Computed values

Formula	Symmetry	System	Method	Remark	Result
NiFe$_5$	P-6m2, no. 187	lattice parameters set to Ru$_5$Ni values	DFT (PBEsol)	doubtful	density of states N(E) averaged over approximately E$_F$ ± 0.2 eV 1.752 states/eV per atom; degree of spin polarisation around E$_F$ -33.20 %
α-quartz SiO$_2$	-	biaxially strained by +2.25% in the (0001) plane	PET-OMAD-S (machine-learned potential)	-	total energy per atom referenced to zero strain 3.228 meV atom⁻¹; average of the two in-plane principal stresses (tension taken as positive) 1.712 GPa